Simulation summary

Formula  Symmetry  Method  Mean atomic volume [Å^3/atom]
CaLaMg4  F-43m  MACE-MPA-0 (machine-learned potential)  28.5